First-principles data

HSE06+SOC run on chalcopyrite CdGeP2 (I-42d, no. 122) finished: intrinsic thermopower at 900 K with a scattering rate proportional to the density of states = -901 μV/K
r2SCAN+SOC run on Sr3GeO (Imma, no. 74) (remark: The undoped crystal's own electrons and holes change the coefficient by 10 μV/K or more up to 10¹⁸ per cm³ at 600 K and up to 10¹⁹ at 900 K, and the second set's often at heavier doping and lower temperature too. Those values hang on the gap, and on giving electrons and holes the same relaxation time. r2SCAN usually makes a gap too narrow. HSE06 gives these bands a gap of 0.56 eV) finished: intrinsic thermopower at 300 K with a scattering rate proportional to the density of states = 278 μV/K, intrinsic thermopower at 600 K with a scattering rate proportional to the density of states = 83 μV/K, intrinsic thermopower at 900 K with a scattering rate proportional to the density of states = 20 μV/K
r2SCAN+SOC run on PrCuPb (P6_3/mmc, no. 194) (remark: The undoped crystal's own electrons and holes change the coefficient by 10 μV/K or more up to 10²¹ per cm³ at 300 K, up to 10²¹ at 600 K and up to 10²¹ at 900 K, and the second set's often at heavier doping and lower temperature too. Those values, of which some even have their sign reversed, hang on the overlap, and on giving electrons and holes the same relaxation time. r2SCAN can close a real gap. In the DFT code and without spin-orbit coupling, HSE06 gives these bands no gap) finished: intrinsic thermopower at 300 K with a scattering rate proportional to the density of states = 16 μV/K, intrinsic thermopower at 600 K with a scattering rate proportional to the density of states = 20 μV/K, intrinsic thermopower at 900 K with a scattering rate proportional to the density of states = 21 μV/K
HSE06+SOC run on AgAuIn2O4 (P-6m2, no. 187) finished: intrinsic thermopower at 600 K with a scattering rate proportional to the density of states = -471 μV/K, intrinsic thermopower at 900 K with a scattering rate proportional to the density of states = -315 μV/K